According to DFT-r2SCAN, orthorhombic ScFe2Al10 in Cmcm, #63 has a reflectivity for light of wavelength 450 nm of 58 %, a reflectivity for light of wavelength 550 nm of 58 %, a reflectivity for light of wavelength 633 nm of 59 % and a reflectivity for light of wavelength 650 nm of 60 %.
At the DFT-r2SCAN level, tetragonal LaRu2GeAs in I4mm, #107 shows a reflectivity for light of wavelength 450 nm of 42 %, a reflectivity for light of wavelength 550 nm of 44 %, a reflectivity for light of wavelength 633 nm of 44 % and a reflectivity for light of wavelength 650 nm of 43 %.
At the DFT-r2SCAN level, orthorhombic Ca5Mg2Ni2 in Cmce, #64 shows a reflectivity for light of wavelength 450 nm of 55 %, a reflectivity for light of wavelength 550 nm of 57 %, a reflectivity for light of wavelength 633 nm of 63 % and a reflectivity for light of wavelength 650 nm of 63 %.
At the DFT-r2SCAN level, Pd2TiGe in I4/mmm shows a reflectivity for light of wavelength 450 nm of 51 %, a reflectivity for light of wavelength 550 nm of 58 %, a reflectivity for light of wavelength 633 nm of 57 % and a reflectivity for light of wavelength 650 nm of 57 %.
According to DFT-r2SCAN, Hf4CuAg in P4/mmm has a reflectivity for light of wavelength 450 nm of 54 %, a reflectivity for light of wavelength 550 nm of 51 %, a reflectivity for light of wavelength 633 nm of 51 % and a reflectivity for light of wavelength 650 nm of 51 %.
At the DFT-r2SCAN level, hexagonal Hf4SnPN2 in P-6m2, #187 shows a reflectivity for light of wavelength 450 nm of 57 %, a reflectivity for light of wavelength 550 nm of 56 %, a reflectivity for light of wavelength 633 nm of 54 % and a reflectivity for light of wavelength 650 nm of 55 %.
According to DFT-r2SCAN, orthorhombic TiV2Si6 in C222, #21 has a reflectivity for light of wavelength 450 nm of 45 %, a reflectivity for light of wavelength 550 nm of 49 %, a reflectivity for light of wavelength 633 nm of 52 % and a reflectivity for light of wavelength 650 nm of 52 %.
According to DFT-r2SCAN, monoclinic LaHfZrN3 in P21/m, #11 has a reflectivity for light of wavelength 450 nm of 27 %, a reflectivity for light of wavelength 550 nm of 26 %, a reflectivity for light of wavelength 633 nm of 28 % and a reflectivity for light of wavelength 650 nm of 31 %.